DFT results

DFT-r2SCAN predicts that hexagonal CsBaGa2Sn2 (P63/mmc) has a ρ of 5.12 g/cc, an energy relative to the most stable decomposition products of 42 meV/atom, a cohesive energy Ec of 2.97 eV atom⁻¹ and a total density of states (TDOS) at EF of 0.20 per eV per atom.

r2SCAN+U predicts that ScAlO3 (P63/mmc) has a ρ of 3.85 g/cc. When ScAlO3 (perovskite, Pnma) is measured, the density is 4.28 g/cm³.

DFT-r2SCAN gives orthorhombic Cs2As3 (Fmmm) a ρ of 4.02 g/cc, an energy relative to the most stable decomposition products of -39 meV/atom and a cohesive energy Ec of 2.59 eV atom⁻¹.

PBE+U gives triclinic La4CuMn3O12 (P-1) a ρ of 6.57 g/cc and a total density of states (TDOS) at EF of 0.13 per eV per atom.

r2SCAN+U+rVV10 gives tetragonal TiVBr6 (P42/m) a ρ of 4.11 g/cc and an energy relative to the most stable decomposition products of 33 meV/atom.

DFT-r2SCAN predicts that hexagonal MgNi6Si6 (P6/mmm) has a ρ of 5.84 g/cc, an energy relative to the most stable decomposition products of 65 meV/atom, a cohesive energy Ec of 4.83 eV atom⁻¹ and a total density of states (TDOS) at EF of 0.36 per eV per atom.

DFT-PBE gives orthorhombic Ni7B8 (Immm) a ρ of 6.85 g/cc, an energy relative to the most stable decomposition products of 72 meV/atom, a cohesive energy Ec of 5.71 eV atom⁻¹ and a total density of states (TDOS) at EF of 0.37 per eV per atom.

r2SCAN+U gives MgV3O4 (R3m) a ρ of 5.07 g/cc.

DFT-r2SCAN predicts that Mn6FeZnSi2 (I4/m) has a ρ of 6.84 g/cc, a cohesive energy Ec of 3.66 eV atom⁻¹ and a total density of states (TDOS) at EF of 0.40 per eV per atom.

r2SCAN+D4 predicts that hexagonal PTeCl (P63mc) has a ρ of 4.30 g/cc and an energy relative to the most stable decomposition products of 180 meV/atom.

r2SCAN+rVV10 predicts that tetragonal RbMn4P3 (P4/mmm) has a ρ of 4.11 g/cc and a cohesive energy Ec of 3.80 eV atom⁻¹.

DFT-r2SCAN gives tetragonal Ga4AsP3 (I-42m) a ρ of 4.45 g/cc, an energy relative to the most stable decomposition products of 4 meV/atom and a cohesive energy Ec of 3.55 eV atom⁻¹.

DFT-r2SCAN predicts that tetragonal LaPd2As2 (I4/mmm) has a ρ of 8.51 g/cc, an energy relative to the most stable decomposition products of 24 meV/atom, a cohesive energy Ec of 4.56 eV atom⁻¹ and a total density of states (TDOS) at EF of 0.30 per eV per atom.

r2SCAN+rVV10 gives tetragonal TlGdAgTe4 (P4/nmm) a ρ of 7.89 g/cc, an energy relative to the most stable decomposition products of -9 meV/atom, a cohesive energy Ec of 3.57 eV atom⁻¹ and a total density of states (TDOS) at EF of 0.23 per eV per atom.

DFT-r2SCAN predicts that orthorhombic Y3Ag3Ga8 (Immm) has a ρ of 7.25 g/cc, an energy relative to the most stable decomposition products of 1 meV/atom, a cohesive energy Ec of 3.63 eV atom⁻¹ and a total density of states (TDOS) at EF of 0.21 per eV per atom.

r2SCAN+D4 predicts that rhombohedral P4OS3 (R3m) has a ρ of 2.18 g/cc and an energy relative to the most stable decomposition products of 81 meV/atom.

r2SCAN+U gives orthorhombic ScUO3 (Pnma) a ρ of 8.37 g/cc.

r2SCAN+rVV10 gives PbGe2I6 (R-3m) a ρ of 5.47 g/cc, an energy relative to the most stable decomposition products of 12 meV/atom and a cohesive energy Ec of 2.65 eV atom⁻¹.

DFT-r2SCAN predicts that tetragonal Li3Cu2Ag4Ga3 (I4/mmm) has a ρ of 7.50 g/cc, an energy relative to the most stable decomposition products of 9 meV/atom, a cohesive energy Ec of 2.90 eV atom⁻¹ and a total density of states (TDOS) at EF of 0.27 per eV per atom.

r2SCAN+rVV10 gives hexagonal CsHoS2 (P63/mmc) a ρ of 5.33 g/cc and an energy relative to the most stable decomposition products of -105 meV/atom.

r2SCAN+U predicts that tetragonal ferrous oxide (FeO) (I-4m2) has a ρ of 4.83 g/cc and an energy relative to the most stable decomposition products of 79 meV/atom. Experiment gives FeO (wüstite, Fm-3m) a density of 5.7 g/cm³.

DFT-r2SCAN gives monoclinic Pb2WO5 (C2/m) a ρ of 7.98 g/cc, an energy relative to the most stable decomposition products of 3 meV/atom and a cohesive energy Ec of 5.35 eV atom⁻¹.

DFT-r2SCAN predicts that hexagonal molybdenum dinitride (MoN2) (P63/mmc) has a ρ of 7.27 g/cc, an energy relative to the most stable decomposition products of 32 meV/atom and a cohesive energy Ec of 5.48 eV atom⁻¹.

DFT-r2SCAN predicts that ScOsGa2 (Pm-3m) has a ρ of 9.77 g/cc, a cohesive energy Ec of 4.76 eV atom⁻¹ and a total density of states (TDOS) at EF of 0.53 per eV per atom.

DFT-r2SCAN predicts that Cs3RbTe6 (Pm) has a ρ of 4.61 g/cc, an energy relative to the most stable decomposition products of 10 meV/atom and a cohesive energy Ec of 2.54 eV atom⁻¹.

DFT-PBE gives LaSmAsTe (P21/m) a ρ of 6.76 g/cc, an energy relative to the most stable decomposition products of -29 meV/atom and a total density of states (TDOS) at EF of 0.44 per eV per atom.

DFT-r2SCAN predicts that TlBiOF2 (Pm) has a ρ of 8.07 g/cc and a cohesive energy Ec of 3.59 eV atom⁻¹.

DFT-r2SCAN gives rhombohedral LiAgFe4O8 (R3m) a ρ of 5.09 g/cc, an energy relative to the most stable decomposition products of 117 meV/atom, a cohesive energy Ec of 4.65 eV atom⁻¹ and a total density of states (TDOS) at EF of 0.04 per eV per atom.

r2SCAN+U predicts that orthorhombic Be2MnI6 (Ibam) has a ρ of 3.88 g/cc and an energy relative to the most stable decomposition products of 22 meV/atom.

DFT-r2SCAN gives orthorhombic Sb6O13 (Imm2) a ρ of 5.69 g/cc, an energy relative to the most stable decomposition products of 55 meV/atom and a cohesive energy Ec of 4.16 eV atom⁻¹.

r2SCAN+U+rVV10 predicts that monoclinic CaMn2O4 (P21/m) has a ρ of 4.73 g/cc and an energy relative to the most stable decomposition products of 30 meV/atom. In the lab, CaMn2O4 (marokite, Pbcm) shows a density of 4.63 g/cm³ (calculated from X-ray cell).

DFT-r2SCAN predicts that KBiO2 (C2/c) has a ρ of 6.09 g/cc, an energy relative to the most stable decomposition products of -51 meV/atom and a cohesive energy Ec of 3.70 eV atom⁻¹.